{"compound": "monoclinic S1 Se3 Ta2", "space_group": "Pm", "system": "freestanding sheet, 1-layer", "method": "PBE+D3(BJ)", "cleavage energy [J/m2]": 0.56}
{"compound": "rhombohedral Au5 Sb1", "space_group": "R32", "system": "Bi_Sb, substituted fraction x = 1/4", "method": "rev-vdW-DF2", "density of states within about 0.4 eV of the Fermi level [states/eV per atom]": 0.284}
{"compound": "Sn3Si15Ge16Sb2", "space_group": "Cm", "system": "close pair", "method": "DFT (r2SCAN)", "remark": "doubtful: it includes the strain energy of another functional's geometry", "interaction energy of the pair (negative for attraction) [eV]": 0.021}
{"compound": "TlInS2-II", "system": "(11-20) facet, d_slab = 3.8 Å", "method": "HSE06@PBE", "electron affinity [eV]": 3.86}
{"compound": "β-Ga2O3", "system": "(100) facet, d_slab = 11.9 Å", "method": "PBEsol+D3(BJ)", "ionization energy [eV]": 7.06}
{"compound": "RuRh", "space_group": "R-3m", "system": "(11-20) surface, 5.3 Å film", "method": "DFT-PBE", "surface energy [J/m2]": 2.66}
{"compound": "TaMoCo2", "space_group": "Pmmm", "method": "DFT-PBEsol", "lattice constant a [Å]": 2.692, "lattice constant b [Å]": 3.623, "lattice constant c [Å]": 5.356, "density [g/cm³]": 12.55, "mean distance to the nearest neighbour [Å]": 2.603, "shortest distance between two atoms [Å]": 2.583}
{"compound": "rhombohedral Ga2 Se3", "space_group": "R-3c", "system": "(10-11) facet, d_slab = 8.0 Å", "method": "WC", "theoretical band gap [eV]": 0.76, "expt.": "bulk Ga2 Se3 (phase not stated): band gap = 1.9 eV"}